| Crystal | System | Functional | Remark | Result |
|---|---|---|---|---|
| bare RuAl(110) | surface Ru atom (bonded to 6 Al and 4 Ru, and to C of the adsorbate; level with the adsorbate-free surface's top heavy atom) beside intact adsorbed COS, coverage 1.00 per nm² | r2SCAN on r2SCAN+rVV10 geometries | at best metastable, as a reacted form is lower | ground-state partial charge on Ru from Bader analysis -1.20 e; Bader atomic charge q(Ru) in the core-hole final state, hole charge counted -1.19 e |
| pristine Ru(0001) | Ru atom (bonded to 7 C, and to 3 Ru of the surface) of intact adsorbed tricarbonyl(2,3-dimethylbutadiene)ruthenium, surface coverage 0.99 nm⁻² | r2SCAN on r2SCAN+rVV10 geometries | at best metastable, as a reacted form is lower | ground-state partial charge on Ru from Bader analysis 0.68 e; Bader atomic charge q(Ru) in the core-hole final state, hole charge counted 0.28 e; ΔN_Bader of the adsorbate (core-hole state minus ground state, overestimates charge transfer) 0.93 |